Simulation summary

Calculations on PbSiGe2 (space group C2/m) (+3% uniaxial strain along [010], other dimensions held) with PET-OMat-S (machine-learned potential) (remark: without LO-TO splitting) yield a highest phonon wavenumber at q = 0 (without LO–TO splitting) of 337 cm-1.